Calculated properties

1. hydroxylated monoclinic HfO2(-111), with 2.3 terminal OH and 2.3 bridging OH per nm², C atom (in C9H24HfN3O3; bonded to 2 H, N and C; one of 2 alike) of the adsorbed product of the step O-Hf(NEtMe)3* + O3 → O-Hf(NEtMe)2(NMeCHMe-OOOH)* (earlier: Hf(NEtMe)4 binds at O-H and loses NEtMe as HNEtMe), coverage 0.76 per nm²: r²SCAN ΔSCF on r²SCAN+rVV10 geometries (remark: not checked against measurements; the product may have lower forms) core-level C 1s binding-energy shift (relative to C bonded to 2 H, N and C in gaseous Hf(NEtMe)4) -0.09 eV, initial-state part of the C 1s shift (relative to C bonded to 2 H, N and C in gaseous Hf(NEtMe)4) 0.74 eV, final-state (screening) part of the C 1s shift (relative to C bonded to 2 H, N and C in gaseous Hf(NEtMe)4) -0.83 eV